DFT results

## indium phosphide, (110) facet, film 10.4 angstroms in thickness
PBE results
calculated VBM–CBM gap: 1.07 eV
observed: bulk InP (sphalerite, F-43m): band gap 1.35 eV (at Γ)

## molybdenum diselenide, nanosheet
PBEsol results
electron affinity (EA): 3.78 eV

## PbSiGe₂ (space group P3m1), neutral Si_Ge (next to 3 Ge and 1 Pb), periodic cell with 32 atoms
PBEsol results
remark: doubtful
density of states within about 0.4 eV of the Fermi energy: 0.136 states/eV per atom

## AgCu₃O₂ (space group R3̄m), neutral V_Ag, 24-atom simulation cell, with respect to the elemental phases
PBEsol results
E_f: 0.44 eV

## ordered Sn₀.₁₂₅Si₀.₃₇₅Ge₀.₅ (space group I4̄2m)
PBEsol results
calculated widest gap in the density of states around E_F: 0.407 eV
calculated E_LUMO − E_HOMO: 0.407 eV

## Sc2In2GaN5 (space group Cm), S substituting for N (site 4 of 5), 1 in 15
r2SCAN+D3(BJ) results
ΔE_sub: 1.67 eV

## ordered Ge₀.₅Si₀.₅O₂ (space group P2₁), (001) facet, film 14.3 angstroms in thickness
PBEsol+D3(BJ) results
remark: doubtful: it includes the strain energy of another functional's geometry
surface energy σ: 1.66 J m-2

## ZrTe2 (space group P-3m1), sheet, 1 layer
LDA results
remark: doubtful: it includes the strain energy of another functional's geometry
formation energy per atom: -0.80 eV per atom

## sulvanite-type copper vanadium selenide, Te_Se, substituted fraction x = 1/16
PBE results
remark: doubtful: it includes the strain energy of another functional's geometry
ΔE_sub: 0.49 eV

## SnGeSb4Se8, sheet
PBEsol results
calculated VBM–CBM gap: 0.26 eV

## BaAlSi (space group P6̄m2)
r2SCAN+rVV10 results
density of states within about 0.4 eV of the Fermi energy: 0.487 states/eV per atom

## Ba₂CuO₃ (space group Immm), (010) facet, film 6.2 angstroms in thickness
PBEsol results
work function φ: 3.01 eV

## TaSSe (space group P6₃mc), nanosheet, 3L
PBE+D3(BJ) results
cleavage energy: 0.57 J m-2

## BaIn₂SiGe (space group I4mm)
PW91 results
density of states within about 0.4 eV of the Fermi energy: 0.379 states/eV per atom

## Sc3InAl2N6 (space group P3m1), neutral Al vacancy (site 2 of 2), 48-atom cell
PBE results
remark: doubtful: the moment doesn't fit the electron count, so bands are partly filled on this k-mesh
total spin magnetic moment of the cell: 2.312 Bohr magnetons
maximum site-projected spin moment: 0.331 Bohr magnetons

## cobalt(II) titanate (space group R3̄)
LDA results
remark: doubtful: it includes the strain energy of another functional's geometry
formation energy per atom: -2.46 eV per atom
observed: formation enthalpy -1207 kJ/mol, or -2.5027 eV/atom (298 K)

## TaTiRu2 (space group Pmma), (100) surface, 6.6 Å film
PBEsol results
density of states within about 0.2 eV of the Fermi energy: 0.785 states/eV per atom

## Cd2PCl (space group P3m1), sheet, 1 layer
PBEsol+D3 results
cleavage energy: 0.44 J m-2

## ordered Sr₀.₅Ca₀.₅ZrO₃ (space group I4̄2m)
MACE-MPA-0 (machine-learned potential) results
average volume per atom: 14.0 Å3/atom

## Hf₂GaSb₃ (space group P4̄m2)
PBE results
density of states within about 0.4 eV of the Fermi energy: 0.406 states/eV per atom

## ordered Hg₀.₂₅Zn₀.₇₅S (space group Cm)
Stillinger-Weber (force field) results
average volume per atom: 21.2 Å3/atom

## TaAs (space group I41md), (100) surface, 5.2 Å film
r2SCAN results
surface energy σ: 2.45 J m-2

## Zn₂Al₅ (space group C2/m), Sn_Zn, biaxially strained by +1.5% in the (001) plane ({311} in cubic notation), substituted fraction 1/10
PET-OMAD-S (machine-learned potential) results
ΔE_sub: 0.32 eV

## Mg₅ZnO₆ (space group P2/m), P_O (site 1 of 4), substituted fraction x = 1/12
PBE results
unit cell dimension a: 5.307 Å
cell parameter along the b axis: 3.123 Å
c-axis lattice parameter: 7.659 Å
average distance from the dopant site to its 6 nearest neighbors: 2.365 Å
ΔV/V (per-atom volumes): 9.245 %